First-principles data

r2SCAN+rVV10 run on SiMe4 adsorbed on bare amorphous InGaZnO4, molecularly adsorbed at 0.86 per nm² (remark: not checked against measurements; one small patch, and a learned potential made the glass) finished: E_ads (negative for stable adsorption) = -0.85 eV
RPA+rSE@PBEsol//r2SCAN+rVV10 run on substrate-free MoS2 monolayer with sulfur vacancies on 1/16 of its top-face S sites and adsorbed AlCl3, molecularly adsorbed at 0.72 per nm² (remark: not checked against measurements; counts from the monomer, though the vapour can be largely dimers) finished: E_ads (negative for stable adsorption) = -0.86 eV